Calculated properties

r2SCAN+rVV10 predicts that Cu$_3$KSe$_2$ (space group P$\bar{3}$m1) (remark: without LO-TO splitting) has an ω$_{max}$(Γ) of 343 cm^-1.
r2SCAN+rVV10 gives ZrCu$_2$SeI$_4$ (space group I4) (remark: without LO-TO splitting) an ω$_{max}$(Γ) of 208 cm^-1.
r2SCAN+rVV10 predicts that GaZnTeCl$_3$ (space group C2/m) (remark: without LO-TO splitting) has an ω$_{max}$(Γ) of 394 cm^-1.
r2SCAN+rVV10 gives NaSiBO$_4$ (space group P6$_3$) (remark: without LO-TO splitting) an ω$_{max}$(Γ) of 1128 cm^-1.
DFT (r2SCAN) gives AlTlO$_2$ (space group I$\bar{4}$2d) (remark: without LO-TO splitting) an ω$_{max}$(Γ) of 874 cm^-1.
DFT (r2SCAN) predicts that ZnPb$_2$TeO$_6$ (space group Fm$\bar{3}$m) (remark: without LO-TO splitting) has an ω$_{max}$(Γ) of 743 cm^-1.
DFT (r2SCAN) gives FeAsS (space group P21/c) (remark: without LO-TO splitting) an ω$_{max}$(Γ) of 452 cm^-1.
hybrid DFT (HSE06) gives full-Heusler TlNa$_2$Sb (remark: without LO-TO splitting) an ω$_{max}$(Γ) of 159 cm^-1.
r2SCAN+rVV10 predicts that monoclinic silicon arsenide (remark: without LO-TO splitting) has an ω$_{max}$(Γ) of 521 cm^-1.
DFT (r2SCAN) gives niobium pentoxide (space group C2) (remark: without LO-TO splitting) an ω$_{max}$(Γ) of 989 cm^-1. In the lab, Nb2O5 (H, P2/m) shows a highest zone-centre phonon of 995 cm⁻¹ (298 K).
r2SCAN+D4 predicts that LuOAt (space group C2/m) (remark: without LO-TO splitting) has an ω$_{max}$(Γ) of 535 cm^-1.
DFT (r2SCAN) predicts that Lu3GaZr2F20 (space group C2) (remark: without LO-TO splitting) has an ω$_{max}$(Γ) of 667 cm^-1.